Computed values

At the N12 level, Au-site Hg (HgAu) in AuPt3Sr2Si4 (P-4m2, #115) (1-in-4 replacement) shows a substitution energy of 0.85 eV.
According to LDA, a neutral Pd vacancy (VPd) (site 1 of 3) in Ni4Pd3PtSi8 (Pm, #6) (cell size N_atoms = 32) has a density of states within about 0.4 eV of the Fermi level of 0.289 states/eV per atom.
According to PBEsol, a neutral Zr vacancy (site 1 of 2) in Zr2TiMnS6 (R3) (30-atom cell, from the pure elements) has a formation energy of 4.12 eV.
According to PET-OMat-S (machine-learned potential), Ag-site Na (NaAg) in AgNO3 (P2_12_12, #18) (1-in-8 replacement) has a substitution energy of -3.38 eV.